DFT results

| Compound | Space group | System | Theory | Remark | Result | measured |
|---|---|---|---|---|---|---|
| Ca5In4Sn | P4/mmm | - | r²SCAN | - | theoretical band gap 0.00 eV | - |
| Sc4IrCu3 | P4/mmm | - | r2SCAN+rVV10 | - | volume 16.7 Å³/atom | - |
| Pd2Si | P-62m | -2% biaxial strain in the (10-10) plane | r²SCAN | - | theoretical band gap 0.00 eV | unstrained Pd2Si (P-62m): band gap = 0 eV (a metal, no gap) |
| CoNi2 | C2/m | -2% uniaxial strain along [010] | PET-OMat-S (machine-learned potential) | - | energy relative to the unstrained cell 2.075 meV/atom; uniaxial stress, positive in tension -3.048 GPa | - |
| LiSnCl3 | P1 | - | MACE-MPA-0 (machine-learned potential) | - | shear modulus (Hill average) 4.74 GPa; Young's modulus (Hill average) 12.25 GPa; Poisson's ratio (Hill average) 0.293; longitudinal speed of sound in a polycrystal 2.512 km/s; transverse speed of sound in a polycrystal 1.359 km/s; elastic Debye temperature 145.3 K | - |
| In3PAsSb | Pm | -1% biaxial strain in the (001) plane | PET-OMAD-S (machine-learned potential) | - | energy relative to the unstrained cell 1.940 meV/atom; mean in-plane stress, positive in tension -1.073 GPa | - |
| Zr6FeSb2 | P-62m | - | MACE-MPA-0 (machine-learned potential) | - | energy of formation -0.54 eV/atom | - |
| Ni5InAs | P4/mmm | - | DFT-LDA | - | volume 12.3 Å³/atom | - |
| TiGeO4 | Cmmm | on the lattice of SnGeO4 | GGA-PBEsol | - | bulk modulus 150 GPa | - |
| La2Zn5Al3 | P-4m2 | - | r²SCAN | - | elastic constant C44 55.47 GPa; Poisson's ratio (Hill average) 0.262; longitudinal speed of sound in a polycrystal 4.821 km/s; transverse speed of sound in a polycrystal 2.739 km/s; elastic Debye temperature 334.4 K | - |
| KZrCl3 | P6_3/mmc | on the lattice of KTiCl3 | r2SCAN+SOC | doubtful | density of states within about 0.2 eV of the Fermi level 0.432 states/eV per atom | - |
| Mn2Mo | P63/mmc | - | SevenNet-0 (machine-learned potential) | - | energy of formation -0.12 eV/atom | - |
| C10H8BrN3O2 | P21/m | +2% biaxial strain in the (001) plane, other dimensions held | rVV10 | doubtful: the k-points may have missed a band edge, or a crossing of bands | hole mass (harmonic mean over directions) 5.298 m_e | - |
| Sr2Zn4Ga3Sn | P-4m2 | -1.2% biaxial strain in the (110) plane | r²SCAN | - | volume 20.9 Å³/atom | - |
| MnFe3PtCo | Pmm2 | - | TM | doubtful | net moment 1.03 μB/atom | - |
| Ti2MoN3 | Immm | at 3 GPa | PET-OMat-S (machine-learned potential) | - | volume 9.7 Å³/atom | - |
| ScHfRuIn | P4mm | - | PET-MAD-S 1.6 (machine-learned potential) | doubtful: it relaxed to a cell whose proportions differ from the given one's by over 8% | volume 19.8 Å³/atom | - |
| Pd3InSnBi | R3 | - | PET-OMAD-S (machine-learned potential) | - | elastic constant C44 37.16 GPa; Poisson's ratio (Hill average) 0.438 | - |
| PbCdS2 | P3m1 | at 2 GPa | GGA-PBEsol | - | theoretical smallest direct gap 1.748 eV | - |
| C16H10ZnN4O2 | P-1 | at 2 GPa | rVV10 | without LO-TO splitting | top optical phonon 3151 cm-1 | - |
| BeZn4Se5 | I-4 | - | GGA-PBEsol | - | mean electron mass 0.12 m_e | - |
| MnIn2AlO6 | R3 | - | GGA-PBEsol | - | volume 10.7 Å³/atom | - |
| Pt3HgIn2 | P4/mmm | +4.5% biaxial strain in the (001) plane | HSE | - | theoretical band gap 0.00 eV | - |
| Pd2Se3 | R-3m | - | TM | doubtful: it includes the strain energy of another functional's geometry | energy of formation -0.21 eV/atom | - |